First-principles data

| Compound | Space group | Case | Theory | Work function [eV] |
|---|---|---|---|---|
| Li2ZnGe(110) slab | F-43m | 4.3 Å film | LDA | 3.16 |
| Cu3Au-type PdCu3(111) slab | - | 8.6 Å film | PBE | 4.83 |